1. Ba4AsSe2Br (space group P2/m): DFT-PBEsol V/N 35.8 Å³ per atom
2. LaNi$_{3}$Zn$_{2}$ (space group #65): DFT-r2SCAN λ 0.354, electron mean free path at room temperature 5.549 nm
3. Ni$_{6}$TaSb (space group #65): DFT-HSE06 (remark: without LO-TO splitting) maximum zone-center phonon frequency (no LO-TO splitting) 267 cm-1
4. WAlN$_{2}$ (space group #156): DFT-PBEsol electronic density of states near the Fermi level (within about 0.2 eV) 0.664 states/eV per atom, avg. Fermi velocity v$_{F}$ 2.439 10⁵ m/s, G$_{H}$ 102.5 GPa, polycrystalline Young's modulus (Hill) 271.0 GPa, C$_{11}$ 385.9 GPa, C$_{12}$ 158.3 GPa
5. Rb$_{2}$SeCl$_{4}$IBr (space group #107): PET-MAD-S 1.6 (machine-learned potential) V/N 32.0 Å³ per atom
6. LaPdGa$_{2}$Si (space group #107): r²SCAN+rVV10+SOC electronic density of states near the Fermi level (within about 0.2 eV) 0.303 states/eV per atom
7. ScBi$_{3}$S$_{6}$ (space group #148): SOGGA conduction-band effective mass 0.41 m0
8. CuCdGaS$_{3}$ (space group #8), (001)-plane biaxial strain: +3%: DFT-PBEsol lowest optical phonon frequency at Γ (imaginary shown as negative) 59.95 cm-1